formula, symmetry, method, average volume per atom [Å³/atom]
monoclinic MgHg₂S₃ (magnesium mercury sulfide), Cm, DFT-HSE06, 24.9
monoclinic CsAlTe₂ (cesium aluminum telluride), C2/c, PET-OMAD-S (machine-learned potential), 39.4
monoclinic Cu-Ni-Ag-Al compound Cu₂NiAg₃Al₂, Pm, DFT-PBEsol, 14.0
orthorhombic Ir₂S₃ (iridium(III) sulfide), Pbcn, DFT-r2SCAN, 15.8